Simulation summary

Formula	Symmetry	Case	Theory	Remark	Result
CoMnCr₂Te₆	P3̄1m	-	r2SCAN with spin-orbit coupling, self-consistent	-	self-consistent anisotropy constant K in r2SCAN 0.67 MJ/m³; self-consistent anisotropy energy per magnetic atom in r2SCAN 0.264 meV
SnSe₃	P2₁/m	-	r2SCAN+rVV10	-	density 5.57 g/cm³; energy above competing phases 288 meV/atom; cohesive energy 2.94 eV/atom; states at Fermi level 0.36 per eV per atom
Sc₃AlO₆	R3̄	-	diffusion Monte Carlo on cohesion (with LDA's fixed nodes, against r2SCAN)	-	correction by diffusion Monte Carlo to the cohesive energy -0.08 eV per atom
NbCo₂Pt	I4/mmm	-	r2SCAN	-	bulk modulus 212 GPa
ZrTc	Pm3̄m	-	r2SCAN	-	formation energy -0.40 eV per atom
Sc2Fe3Co	R-3m	double counting: fixed, kelvin: 600	PBEsol+DMFT at 600 K with a fixed double counting, paramagnetic	-	paramagnet's gap by DMFT 0.0 eV; mass enhancement by DMFT 2.30; electronic heat capacity coefficient γ by DMFT, per formula unit 60.5 mJ/(mol K²); paramagnet's largest lasting local moment along one axis by DMFT 1.10 μB; largest instantaneous local moment along one axis by DMFT 2.09 μB
Sc₃NbO	Pm3̄m	-	r2SCAN	-	net magnetic moment 0.21 μB per atom
ScAg3GaBi3	P4/nmm	-	r2SCAN+rVV10	-	density 9.68 g/cm³; energy above competing phases 70 meV/atom; cohesive energy 3.21 eV/atom; states at Fermi level 0.41 per eV per atom
Nb₅N₄	Pm	-	r2SCAN	-	formation energy -1.20 eV per atom
Pt2IrO6	P-31m	-	r2SCAN+rVV10	-	net magnetic moment 0.00 μB per atom
Rb₄NaGeO₃(NH)(NH₂)	P1̄	-	r2SCAN	-	shear modulus 14 GPa; Young's modulus 35 GPa
Ag₂Hg₂GeO₅	P2/c	-	r2SCAN+rVV10	-	formation energy -0.75 eV per atom
Ni3Mo2N4	R-3m	-	r2SCAN	-	net magnetic moment 0.00 μB per atom
Mg₂MnNi₄Al	I4/mmm	-	r2SCAN	-	net magnetic moment 0.69 μB per atom
CoBTe₃	R3̄	-	r2SCAN+rVV10	-	volume 20.9 Å³ per atom
PtGa	P6₃/mmc	-	r2SCAN	-	bulk modulus 151 GPa
Al₄GeO₈	P2₁/c	-	r2SCAN, under hydrostatic pressure	-	bulk modulus under hydrostatic pressure 255 GPa
Al₂IrO₆	P3̄1m	(112̄2) facet	r2SCAN	-	surface energy 1.66 J/m²
Cu₄I₃Br	Cm	-	r2SCAN	-	formation energy -0.25 eV per atom
MnV₄O₅	P6₃/mmc	-	r2SCAN+U	-	bulk modulus 180 GPa
CsBiMoSe5	P1	-	r2SCAN	-	net magnetic moment 0.00 μB per atom
Bi₂IrTe₅	P1̄	-	r2SCAN	-	volume 33.5 Å³ per atom
AlNbN2	P63/mmc	(10-10) surface	r2SCAN	-	surface energy 2.48 J/m²
Th2IrS	I41/amd	-	r2SCAN	-	net magnetic moment 0.00 μB per atom
Li₂Mn(CO₃)₂(O₂)	P1̄	-	r2SCANh	-	volume 9.9 Å³ per atom
Mg₃FeInN₄	Pc	-	r2SCAN	-	density 4.29 g/cm³; energy above competing phases 17 meV/atom; cohesive energy 4.04 eV/atom
CaTiVCoCu	Imma	-	r2SCAN	-	volume 18.2 Å³ per atom
ScAlCO	R3̄m	-	r2SCAN	-	shear modulus 130 GPa; Young's modulus 316 GPa
Cs₇KTl₄Mn₄Br₁₂Cl₁₂	C2	-	r2SCAN+rVV10	-	net magnetic moment 0.00 μB per atom
B5O3N3	Ama2	-	r2SCAN	-	volume 9.8 Å³ per atom
Ca₃Sc	I4̄3m	-	r2SCAN	-	largest atomic moment 0.39 μB; magnetisation 0.05 T; size of the spin polarisation at Fermi level 11 %; lead of parallel spins over the best other order 37 meV per magnetic atom
Mn5TaW2O12	P1	-	r2SCAN+U	the magnetic order is undecided	net magnetic moment 0.10 μB per atom